Simulation summary

We ran HSE06@PBE on LaLuF6 in P2/m (+1.6% uniaxial strain along [010]) (remark: doubtful: the result may have an error that comes from the set-up or the analysis) and found that its computed Eg (direct) is 11.05 eV.